Calculated properties

- Ba2PtGa (R3m), neutral Pt vacancy, 28-atom cell: PBEsol N(E) within ~0.4 eV of E_F 0.908 states/eV per atom
- Ba3Pd4SrTe4 (C2, #5): r2SCAN volume per atom 29.0 Å^3/atom